Calculated properties

r2SCAN+U+rVV10 run on monoclinic Fe₂O(CO₂)F₄ (P2₁/c, no. 14) finished: bulk modulus = 29 GPa
Boltzmann equation in PET-MAD, on a structure that the potential relaxed and DFT didn't run on monoclinic Cu₂MoO₄ (P2/c, no. 13), temperature: 300 finished: mean lattice thermal conductivity at 300 K by the Boltzmann equation in a learned potential = 2.92 W/(m K), lattice thermal conductivity in its best direction at 300 K by the Boltzmann equation in a learned potential = 6.21 W/(m K), lattice thermal conductivity in its worst direction at 300 K by the Boltzmann equation in a learned potential = 0.72 W/(m K), ratio of the best direction's lattice thermal conductivity to the worst's at 300 K by the Boltzmann equation in a learned potential = 8.65, mean lattice thermal conductivity with one isotope of each element at 300 K by the Boltzmann equation in a learned potential = 2.94 W/(m K), mean width of the phonons, as a share of their frequency, at 300 K by the Boltzmann equation in a learned potential = 4.85 %
Boltzmann equation in r2SCAN run on trigonal GaGeP (P3m1, no. 156), temperature: 300 finished: mean lattice thermal conductivity in r2SCAN at 300 K = 44.6 W/(m K), lattice thermal conductivity in its worst direction at 300 K by the Boltzmann equation in r2SCAN = 37.55 W/(m K), ratio of the best direction's lattice thermal conductivity to the worst's at 300 K by the Boltzmann equation in r2SCAN = 1.28, mean width of the phonons, as a share of their frequency, at 300 K by the Boltzmann equation in r2SCAN = 0.50 %, share of the lattice thermal conductivity that is tunnelling between modes at 300 K by the Boltzmann equation in r2SCAN = 0.00 %
r2SCAN run on tetragonal Mn₅Fe₃Si₁₆ (P4/mmm, no. 123) finished: bulk modulus = 189 GPa